We ran r²SCAN with HSE06's shift on a-Ga20Ge18Se12S50 (at.%) (remark: a learned potential made the glass) and found that its optical constant n at 1550 nm is 2.264.
We ran r²SCAN with HSE06's shift on a-Ge30Se70 (at.%) (remark: a learned potential made the glass) and found that its optical constant n at 1550 nm is 2.399.
We ran r²SCAN with HSE06's shift on a-Sn15As50Sb5Te30 (at.%) (remark: a learned potential made the glass) and found that its optical constant n at 1550 nm is 5.376.
We ran r²SCAN with HSE06's shift on a-As5Te10Se85 (at.%) (remark: a learned potential made the glass) and found that its optical constant n at 1550 nm is 2.864.
We ran r²SCAN with HSE06's shift on a-Ge5Te20Se75 (at.%) (remark: a learned potential made the glass) and found that its optical constant n at 1550 nm is 3.096.
When a-Ag15Ge22S63 (at.%) is calculated with r²SCAN with HSE06's shift (remark: a learned potential made the glass), the optical constant n at 1550 nm is 2.398.
We ran r²SCAN with HSE06's shift on a-Ge5P15Te45Se35 (at.%) (remark: a learned potential made the glass) and found that its optical constant n at 1550 nm is 3.920.
When a-Ag15As15Sb20Se50 (at.%) is calculated with r²SCAN with HSE06's shift (remark: a learned potential made the glass), the optical constant n at 1550 nm is 3.480.
When a-Ag14Si27S59 (at.%) is calculated with r²SCAN with HSE06's shift (remark: a learned potential made the glass), the optical constant n at 1550 nm is 2.166.
We ran r²SCAN with HSE06's shift on a-Ge15Sb20Se65 (at.%) (remark: a learned potential made the glass) and found that its optical constant n at 1550 nm is 2.845.
When a-Ge13Se37S50 (at.%) is calculated with r²SCAN with HSE06's shift (remark: a learned potential made the glass), the optical constant n at 1550 nm is 2.253.
When a-As20Se80 (at.%) is calculated with r²SCAN with HSE06's shift (remark: a learned potential made the glass), the optical constant n at 1550 nm is 2.728.
When a-Ge27Te23S50 (at.%) is calculated with r²SCAN with HSE06's shift (remark: a learned potential made the glass), the optical constant n at 1550 nm is 2.472.
We ran r²SCAN with HSE06's shift on amorphous Ge20Sb10Te40Se30 (remark: a learned potential made the glass) and found that its optical constant n at 1550 nm is 3.499.
We ran r²SCAN with HSE06's shift on a-Ge43Se57 (at.%) (remark: a learned potential made the glass) and found that its optical constant n at 1550 nm is 3.022.
We ran r²SCAN with HSE06's shift on amorphous Si16Te50Se34 (remark: a learned potential made the glass) and found that its optical constant n at 1550 nm is 3.262.